According to r²SCAN+rVV10, a surface O atom (bonded to H and 2 Al, and to Al of the adsorbate; donating 2 H bonds to O; level with the adsorbate-free surface's top heavy atom) beside intact adsorbed AlMe on hydroxylated α-Al2O3(0001) slab carrying 15.3 bridging OH groups per square nanometer of surface (surface coverage 0.73 nm⁻²) (remark: at best metastable, as a reacted form is lower; a bond of the surface opens) has a bond length O-H of 0.98 Å, a shortest bond length O-Al of 1.85 Å, a longest bond length O-Al of 2.03 Å, a bond length O-Al (to the adsorbate) of 2.05 Å and a shortest hydrogen-bond length from H to its acceptor (donated to O) of 2.02 Å.

At the r²SCAN level, a Zn atom (bonded to 4 O; 3.71 Å from the defect) at interstitial H (charge -1; as a hydroxyl; nearest metals Zn at 2.3 Å, Ga at 2.5 Å, Ga at 2.5 Å, Zn at 2.6 Å and Zn at 2.8 Å) in amorphous indium gallium zinc oxide with an atomic ratio of In:Ga:Zn = 2:1:2 (remark: not checked against measurements; a learned potential made the glass; metals trap two of the electrons, and in HSE06 such forms are almost never as stable as charge +1; without the cell's charged background, about 0.2 eV higher per unit of positive charge; with the core hole its sign may differ) shows an initial-state Zn 1s binding-energy shift (relative to its element's mean in the defect-free film) of -0.10 eV and an initial-state Zn 1s binding-energy shift (relative to the same atom without the defect) of -0.09 eV.